First-principles data

## NaLi2In3Se3S3 [#8]
r2SCAN+rVV10 results
density: 4.77 g/cm³
energy above competing phases: 34 meV/atom
cohesive energy: 3.51 eV/atom